First-principles data

We ran DFT (r2SCAN) on an O atom (bonded to 4 In; 3.16 Å from the defect) at an O vacancy holding one H (charge +1; as H on metal; the missing O was bonded to 2 In and 1 Ga; nearest metals In at 1.9 Å, In at 2.1 Å, Ga at 2.7 Å, Ga at 3.1 Å and Ga at 3.4 Å) in amorphous In-Ga-Zn oxide (In:Ga:Zn = 3:2:1) (remark: not checked against measurements; a learned potential made the glass; without the cell's charged background, about 0.2 eV higher per unit of positive charge; with the core hole its sign may differ) and found that its initial-state O 1s binding-energy shift (relative to its element's mean in the defect-free film) is -0.04 eV and its initial-state O 1s binding-energy shift (relative to the same atom without the defect) is -0.02 eV.
When an O atom (bonded to 3 Zn; to 1 In and 3 Zn without the defect; 1.69 Å from the defect) at interstitial H (charge -1; as a hydroxyl; nearest metals Zn at 2.5 Å, Zn at 2.6 Å, Zn at 2.6 Å, Zn at 2.7 Å and In at 2.7 Å) in amorphous ternary oxide containing indium and zinc in a mole ratio of 1 to 5 is calculated with DFT (r2SCAN) (remark: not checked against measurements; a learned potential made the glass; it may ionize in a larger cell; metals trap two of the electrons, and in HSE06 such forms are almost never as stable as charge +1; includes a lasting rearrangement of the glass; without the cell's charged background, about 0.2 eV higher per unit of positive charge; with the core hole its sign may differ), the initial-state O 1s binding-energy shift (relative to its element's mean in the defect-free film) is -0.32 eV and the initial-state O 1s binding-energy shift (relative to the same atom without the defect) is -0.89 eV.
We ran DFT (r2SCAN) on an O atom (bonded to 3 In; 3.50 Å from the defect) at an O vacancy holding one H (charge +1; as H on metal; the missing O was bonded to 3 In; nearest metals In at 2.1 Å, In at 2.3 Å, In at 2.4 Å, Zn at 3.1 Å and In at 3.8 Å) in amorphous ternary oxide containing indium and zinc in a mole ratio of 5 to 1 (remark: not checked against measurements; a learned potential made the glass; without the cell's charged background, about 0.2 eV higher per unit of positive charge; with the core hole its sign may differ) and found that its initial-state O 1s binding-energy shift (relative to its element's mean in the defect-free film) is -0.49 eV and its initial-state O 1s binding-energy shift (relative to the same atom without the defect) is 0.03 eV.
When an O atom (bonded to 2 In and 1 Ga; 2.95 Å from the defect) at an O vacancy holding two H (charge +2; as one H on metal and a hydroxyl; the missing O was bonded to 3 In and 1 Zn; nearest metals In at 2.1 Å, In at 2.2 Å, Zn at 2.7 Å, In at 2.7 Å and Zn at 2.9 Å) in amorphous In-Ga-Zn oxide (In:Ga:Zn = 3:1:1) is calculated with DFT (r2SCAN) (remark: not checked against measurements; a learned potential made the glass; without the cell's charged background, about 0.2 eV higher per unit of positive charge; with the core hole its sign may differ), the initial-state O 1s binding-energy shift (relative to its element's mean in the defect-free film) is -0.31 eV and the initial-state O 1s binding-energy shift (relative to the same atom without the defect) is 0.03 eV.